Within PBEsol, the (010) surface of PdNiGe2 (Pmc21) (12.0 Å film) is found to have a mean nearest-neighbor separation of 2.396 angstrom, a height difference between the highest and lowest nuclei in the film of 10.73 angstrom and a minimum atomic pair distance r$_{min}$ of 2.343 angstrom.
A neutral Rb interstitial in RbKTiCl6 (F-43m) (36-atom cell) was studied in PBEsol, where its maximum change in position of a host atom equals 1.494 angstrom.
$\mathrm{Zn_{Mn}}$ in CsCl-type PdMn (1 in 16) was studied in PBE, where its substitution energy equals -0.7 eV.
Within PBEsol, C1 N1 Ta1 Ti1 (No. 160) is found to have an a-axis length of 3.064 angstrom, a c of 15.07 angstrom, a density of 10.36 g/cc, a mean nearest-neighbor separation of 2.149 angstrom and a minimum atomic pair distance r$_{min}$ of 2.119 angstrom.
Within PBE, the (100) face of Al4 Ba1 (No. 139) (9.1 Å film) (remark: doubtful) is found to have a N(E) within ~0.2 eV of E$_F$ of 0.509 states/eV per atom.
Within PBEsol, $\mathrm{Al_{Si}}$ (next to 2 Ge, 4 Ti and 3 Zr) in Ge1 Si1 Ti1 Zr1 (No. 6) (25% Al) is found to have a N(E) within ~0.4 eV of E$_F$ of 0.419 states/eV per atom.
Within PBE, the (010) face of FeAsS (iron sulfarsenide) (No. 14) (5.6 Å film) (remark: doubtful: it includes the strain energy of another functional's geometry) is found to have a surface energy per unit area of 1.1 J/m^2.
2H-tin(IV) sulfide (No. 164) was studied in rVV10, where its mean atomic volume equals 24 Å^3/atom.